Simulation summary

* solution-phase Si-Si bond oxidation of SiH(SiH<sub>3</sub>)<sub>2</sub>-SiH<sub>3</sub> (Si cluster model, oxidizer: Cl<sub>2</sub>, solvent: water), 3 further explicit waters, etchant at 1 mol/L, one-step oxidation: ωB97M-V/SMD//B3LYP-D4 (remark: this method missed its lab check) activation free energy at 25 °C (largest rise from the reactants or any earlier minimum) 99.1 kJ/mol, decadic logarithm of the Eyring–Polanyi rate per bond in s⁻¹ at 25 °C with etchant at 1 mol dm⁻³ -4.6, base-10 logarithm of the second-order rate constant per bond in L/(mol·s) from the Eyring equation at 25 °C and infinite dilution -4.6
* the aqueous cleavage of the Si-O bond of Si(OSiH3)2F-OSiH3 (a cluster model of SiO2) by water (helped by H2PO4⁻), 3 further explicit waters, etchant at 1 mol/L, associative path: LC-ωPBE-D3(BJ)/SMD//B3LYP-D4 (remark: this method missed its lab check) activation free energy at 25 °C (largest rise from the reactants or any earlier minimum) 53.8 kJ/mol, decadic logarithm of the Eyring–Polanyi rate per bond in s⁻¹ at 25 °C with etchant at 1 mol dm⁻³ 3.4
* Ge-O bond breaking by acid hydrolysis (H<sub>3</sub>O⁺, aqueous) in the Ge(OH)F<sub>2</sub>-OGe(OH)<sub>3</sub> cluster model of GeO<sub>2</sub>, 3 further explicit waters, etchant at 1 mol/L, an alternative to the lowest path found, associative path: r2SCAN-D4/SMD//B3LYP-D4 (remark: this method missed its lab check; probably too high, as the hydronium must stay beside the bond) activation free energy at 25 °C (largest rise from the reactants or any earlier minimum) 48.9 kJ/mol
* oxidative attack of aqueous peroxyacetic acid on the Ge–Si bond of the Ge(OSiH<sub>3</sub>)(SiH<sub>3</sub>)<sub>2</sub>-SiH<sub>3</sub> cluster used to model SiGe below its native oxide, 3 further explicit waters, etchant at 1 mol/L, multistep oxidation: PBE0-D3(BJ)/SMD//B3LYP-D4 (remark: this method missed its lab check; ωB97M-V's barriers for Ge and SiGe are far above those from measured etch rates) activation free energy at 25 °C (largest rise from the reactants or any earlier minimum) 78.4 kJ/mol, decadic logarithm of the Eyring–Polanyi rate per bond in s⁻¹ at 25 °C with etchant at 1 mol dm⁻³ -0.9
* aqueous cleavage of the In-N bond of [In(OH)3-NH2]⁻ (a cluster model of InN in an alkali) by acid hydrolysis with H3O⁺, 3 further explicit waters, etchant at 1 mol/L, hydrolysis: ωB97M-V/C-PCM//B3LYP-D4 (remark: this method missed its lab check; the metal has fewer neighbors than in many solids, so may react far more easily than its film; the metal may hold too few waters; ωB97M-V's barriers on metals are below measured ones) activation free energy at 25 °C (largest rise from the reactants or any earlier minimum) 47.1 kJ/mol, decadic logarithm of the Eyring–Polanyi rate per bond in s⁻¹ at 25 °C with etchant at 1 mol dm⁻³ 4.5
* Si–O bond cleavage in SiF<sub>3</sub>-OSiH<sub>3</sub> (a cluster model of SiO<sub>2</sub>) by NH<sub>2</sub>O⁻ in aqueous solution, 3 further explicit waters, etchant at 1 mol/L, associative path: DLPNO-CCSD(T)/CBS//B3LYP-D4 plus ωB97M-V/SMD solvation (remark: this method missed its lab check) activation free energy at 25 °C (largest rise from the reactants or any earlier minimum) 63.1 kJ/mol, decadic logarithm of the Eyring–Polanyi rate per bond in s⁻¹ at 25 °C with etchant at 1 mol dm⁻³ 1.7
* aqueous-phase Si–Cl scission of SiCl<sub>2</sub>(OH)-Cl by the HF<sub>2</sub>⁻ ion, 3 further explicit waters, etchant at 1 mol/L, associative path: LC-ωPBE-D3(BJ)/SMD//B3LYP-D4 (remark: this method missed its lab check) activation free energy at 25 °C (largest rise from the reactants or any earlier minimum) 40.7 kJ/mol, decadic logarithm of the Eyring–Polanyi rate per bond in s⁻¹ at 25 °C with etchant at 1 mol dm⁻³ 5.7
* aqueous-phase oxidation of SiH<sub>2</sub>(SiH<sub>3</sub>)-SiH<sub>3</sub> (a model cluster for silicon) by ClO⁻ at the Si-Si bond, 3 further explicit waters, etchant at 1 mol/L, an alternative to the lowest path found, one-step oxidation: r2SCAN-D4/SMD//B3LYP-D4 (remark: this method missed its lab check) activation free energy at 25 °C (largest rise from the reactants or any earlier minimum) 39.8 kJ/mol
* the aqueous cleavage of the Hf-O bond of Hf(OH)3-OZr(OH)3 (a cluster model of doped or mixed HfO2) by OH⁻, 3 further explicit waters, etchant at 1 mol/L, hydrolysis: LC-ωPBE-D3(BJ)/SMD//B3LYP-D4 (remark: this method missed its lab check; the metal has fewer neighbors than in many solids, so may react far more easily than its film; the metal may hold too few waters; ωB97M-V's barriers on metals are below measured ones; forms with a further bridge, which can be much lower, were left out) activation free energy at 25 °C (largest rise from the reactants or any earlier minimum) 52.5 kJ/mol, decadic logarithm of the Eyring–Polanyi rate per bond in s⁻¹ at 25 °C with etchant at 1 mol dm⁻³ 3.6
* aqueous cleavage of the B-N bond of B(NH2)(OH)-NHB(NH2)2 (a cluster model of boron nitride) by acid hydrolysis with H3O⁺, 3 further explicit waters, etchant at 1 mol/L, an alternative to the lowest path found, associative path: r2SCAN-D4/SMD//B3LYP-D4 (remark: this method missed its lab check) activation free energy at 25 °C (largest rise from the reactants or any earlier minimum) 38.5 kJ/mol
* the aqueous cleavage of the Si-C bond of SiF3-CH3 (a cluster model of a low-k organosilicate) by acid hydrolysis with H3O⁺, 2 further explicit waters, etchant at 1 mol/L, associative path: DLPNO-CCSD(T)/CBS//B3LYP-D4 plus ωB97M-V/SMD solvation (remark: this method missed its lab check; probably too high, as the hydronium must stay beside the bond) activation free energy at 25 °C (largest rise from the reactants or any earlier minimum) 198.8 kJ/mol, decadic logarithm of the Eyring–Polanyi rate per bond in s⁻¹ at 25 °C with etchant at 1 mol dm⁻³ -22.0
* oxidative attack of H<sub>2</sub>O<sub>2</sub> together with NH<sub>3</sub> on the Si–Si bond of the silicon model cluster Si(SiH<sub>3</sub>)(OH)<sub>2</sub>-SiH<sub>3</sub> in water, 3 further explicit waters, etchant at 1 mol/L, its parts already together, multistep oxidation: PBE0-D3(BJ)/SMD//B3LYP-D4 (remark: this method missed its lab check) activation free energy at 25 °C (largest rise from the reactants or any earlier minimum) 52.9 kJ/mol, log10 of the pseudo-first-order Eyring rate constant per bond in s⁻¹ at 25 °C and 1 mol/L preassociated etchant 3.5
* Hf(OH)<sub>3</sub>-NH<sub>2</sub> + H<sub>2</sub>O<sub>2</sub> reaction (aq, Hf–N cleavage, O–O retained, cluster model of oxidized Hf nitride surface), 3 further explicit waters, etchant at 1 mol/L, a path on which the metal first binds the new group: PBE0-D3(BJ)/SMD//B3LYP-D4 (remark: this method missed its lab check; the metal has fewer neighbors than in many solids, so may react far more easily than its film; the metal may hold too few waters; ωB97M-V's barriers on metals are below measured ones) activation free energy at 25 °C (largest rise from the reactants or any earlier minimum) 47.6 kJ/mol, decadic logarithm of the Eyring–Polanyi rate per bond in s⁻¹ at 25 °C with etchant at 1 mol dm⁻³ 4.5
* Ge–H bond oxidation in Ge(GeH<sub>3</sub>)<sub>2</sub>(OH)-H (Ge cluster model) by aqueous HO<sub>2</sub>⁻, 3 further explicit waters, etchant at 1 mol/L, one-step oxidation: LC-ωPBE-D3(BJ)/SMD//B3LYP-D4 (remark: this method missed its lab check; B3LYP-D4 and ωB97M-V disagree, so the saddle may be misplaced; ωB97M-V's barriers for Ge and SiGe are far above those from measured etch rates) activation free energy at 25 °C (largest rise from the reactants or any earlier minimum) 152.5 kJ/mol, decadic logarithm of the Eyring–Polanyi rate per bond in s⁻¹ at 25 °C with etchant at 1 mol dm⁻³ -13.9
* Si–N bond cleavage by HF<sub>2</sub>⁻ at Si(OH)<sub>2</sub>-NH in the Si(OH)<sub>2</sub>NH(SiH<sub>2</sub>NH)<sub>3</sub> ring (silicon nitride cluster model) in aqueous solution, 3 further explicit waters, etchant at 1 mol/L, associative path: PBE0-D3(BJ)/SMD//B3LYP-D4 (remark: this method missed its lab check; ωB97M-V's Si-N barriers are far below those from measured etch rates) activation free energy at 25 °C (largest rise from the reactants or any earlier minimum) 55.0 kJ/mol, decadic logarithm of the Eyring–Polanyi rate per bond in s⁻¹ at 25 °C with etchant at 1 mol dm⁻³ 3.2
* aqueous cleavage of the Sb-O bond of Sb(OH)2-OSb(OH)2 (a cluster model of the native oxide of a III-V compound of Sb) by OH⁻, 3 further explicit waters, etchant at 1 mol/L, associative path: LC-ωPBE-D3(BJ)/SMD//B3LYP-D4 (remark: this method missed its lab check) activation free energy at 25 °C (largest rise from the reactants or any earlier minimum) 28.3 kJ/mol, decadic logarithm of the Eyring–Polanyi rate per bond in s⁻¹ at 25 °C with etchant at 1 mol dm⁻³ 7.8
* Ti-O bond breaking by acid hydrolysis (H<sub>3</sub>O⁺, aqueous) in the Ti(OH)<sub>2</sub>F-OTi(OH)<sub>3</sub> cluster model of TiO<sub>2</sub>, 3 further explicit waters, etchant at 1 mol/L, hydrolysis: ωB97M-V/C-PCM//B3LYP-D4 (remark: this method missed its lab check; the metal has fewer neighbors than in many solids, so may react far more easily than its film; the metal may hold too few waters; ωB97M-V's barriers on metals are below measured ones; forms with a further bridge, which can be much lower, were left out) activation free energy at 25 °C (largest rise from the reactants or any earlier minimum) 31.6 kJ/mol, decadic logarithm of the Eyring–Polanyi rate per bond in s⁻¹ at 25 °C with etchant at 1 mol dm⁻³ 7.3
* the aqueous cleavage of the Ge-Si bond of Ge(SiH3)3-SiH3 (a cluster model of SiGe) by HF, 3 further explicit waters, etchant at 1 mol/L, direct path with no adduct: LC-ωPBE-D3(BJ)/SMD//B3LYP-D4 (remark: this method missed its lab check; ωB97M-V's barriers for Ge and SiGe are far above those from measured etch rates) activation free energy at 25 °C (largest rise from the reactants or any earlier minimum) 213.2 kJ/mol, decadic logarithm of the Eyring–Polanyi rate per bond in s⁻¹ at 25 °C with etchant at 1 mol dm⁻³ -24.6
* aqueous cleavage of the Si-O bond of Si(OH)3-OGe(OH)3 (a cluster model of SiGe's oxide) by water (helped by H3PO4), 3 further explicit waters, etchant at 1 mol/L, associative path: PBE0-D3(BJ)/SMD//B3LYP-D4 (remark: this method missed its lab check) activation free energy at 25 °C (largest rise from the reactants or any earlier minimum) 75.5 kJ/mol, decadic logarithm of the Eyring–Polanyi rate per bond in s⁻¹ at 25 °C with etchant at 1 mol dm⁻³ -0.4
* Si–O bond cleavage in Si(OH)<sub>3</sub>-OSi(OSiH<sub>3</sub>)<sub>3</sub> (a cluster model of SiO<sub>2</sub>) by HF in aqueous solution, 3 further explicit waters, etchant at 1 mol/L, an alternative to the lowest path found, associative path: PBE0-D3(BJ)/SMD//B3LYP-D4 (remark: this method missed its lab check) activation free energy at 25 °C (largest rise from the reactants or any earlier minimum) 63.4 kJ/mol
* H<sub>3</sub>PO<sub>4</sub>-mediated In–N bond scission in aqueous [In(OH)<sub>3</sub>–NH<sub>2</sub>]⁻ (cluster model for InN in alkaline media), 3 further explicit waters, etchant at 1 mol/L, a path on which the metal first binds the new group: r2SCAN-D4/SMD//B3LYP-D4 (remark: this method missed its lab check; the metal has fewer neighbors than in many solids, so may react far more easily than its film; the metal may hold too few waters; ωB97M-V's barriers on metals are below measured ones) activation free energy at 25 °C (largest rise from the reactants or any earlier minimum) 51.7 kJ/mol, decadic logarithm of the Eyring–Polanyi rate per bond in s⁻¹ at 25 °C with etchant at 1 mol dm⁻³ 3.7
* aqueous cleavage of the Hf-O bond of Hf(OH)3-OY(OH)2(H2O) (a cluster model of doped or mixed HfO2) by OH⁻, 3 further explicit waters, etchant at 1 mol/L, hydrolysis: PBE0-D3(BJ)/SMD//B3LYP-D4 (remark: this method missed its lab check; the metal has fewer neighbors than in many solids, so may react far more easily than its film; the metal may hold too few waters; ωB97M-V's barriers on metals are below measured ones; forms with a further bridge, which can be much lower, were left out) activation free energy at 25 °C (largest rise from the reactants or any earlier minimum) 56.6 kJ/mol, decadic logarithm of the Eyring–Polanyi rate per bond in s⁻¹ at 25 °C with etchant at 1 mol dm⁻³ 2.9
* the aqueous cleavage of the Si-O bond of Si(OSiH3)2(NH2)-OSiH3 (a cluster model of silicon oxynitride) by F⁻, 3 further explicit waters, etchant at 1 mol/L, an alternative to the lowest path found, associative path: r2SCAN-D4/SMD//B3LYP-D4 (remark: this method missed its lab check) activation free energy at 25 °C (largest rise from the reactants or any earlier minimum) 79.3 kJ/mol
* aqueous oxidation of the Ge-Ge bond of Ge(SiH3)2(OH)-GeH3 (a cluster model of SiGe) by peracetic acid, 3 further explicit waters, etchant at 1 mol/L, one-step oxidation: ωB97M-V/SMD//B3LYP-D4 (remark: this method missed its lab check; B3LYP-D4 and ωB97M-V disagree, so the saddle may be misplaced; probably too high, as this functional overestimates saddles with a long O-O bond; ωB97M-V's barriers for Ge and SiGe are far above those from measured etch rates) activation free energy at 25 °C (largest rise from the reactants or any earlier minimum) 131.9 kJ/mol, decadic logarithm of the Eyring–Polanyi rate per bond in s⁻¹ at 25 °C with etchant at 1 mol dm⁻³ -10.3, base-10 logarithm of the second-order rate constant per bond in L/(mol·s) from the Eyring equation at 25 °C and infinite dilution -10.3